Computed values

zincblende cadmium telluride (F-43m), at 1 GPa by PBE → hole mass (harmonic mean over directions) 0.148 m_e [experimental value: CdTe (zincblende, F-43m) at ambient pressure: hole mass = 0.66 m_e (77 K)]
hexagonal cadmium sulphide by r2SCAN → hole mass (harmonic mean over directions) 0.403 m_e [experimental value: hole mass = 0.8 m_e (300 K)]
ordered Mg0.5Zn0.5Se (R3m) by PBEsol → hole mass (harmonic mean over directions) 0.309 m_e, shear modulus (Hill average) 19.96 GPa, Young's modulus (Hill average) 53.43 GPa, elastic constant C11 87.61 GPa, elastic constant C12 40.68 GPa
CaCl2-type CaBr2 (Pnnm) by PBE → hole mass (harmonic mean over directions) 2.782 m_e
ScAlN2 (P3m1), on the lattice of GaAlN2 by PBEsol → hole mass (harmonic mean over directions) 1.838 m_e
magnesium metasilicate (R-3c) by mBJ (remark: doubtful) → hole mass (harmonic mean over directions) 3.294 m_e
BeCdSSe (P3m1) by revPBE → hole mass (harmonic mean over directions) 0.404 m_e
ordered Mg0.5Zn0.5O (P-4m2), +1.6% biaxial strain in the (100) plane, other dimensions held by PBEsol → hole mass (harmonic mean over directions) 0.779 m_e, energy relative to the unstrained cell 4.523 meV/atom, mean in-plane stress, positive in tension 4.518 GPa
zinc-blende AlP (F-43m) by PBEsol → hole mass (harmonic mean over directions) 0.344 m_e
zinc silicon nitride (P3m1), at 3 GPa by PBEsol → hole mass (harmonic mean over directions) 0.646 m_e
GaAlN2 (P3m1), +2.4% biaxial strain in the (0001) plane, other dimensions held by r2SCAN+D3(BJ) → hole mass (harmonic mean over directions) 0.545 m_e
lithium cyanamide (I4/mmm), -3% biaxial strain in the (001) plane by r2SCAN → hole mass (harmonic mean over directions) 1.094 m_e, energy relative to the unstrained cell 5.898 meV/atom, mean in-plane stress, positive in tension -2.141 GPa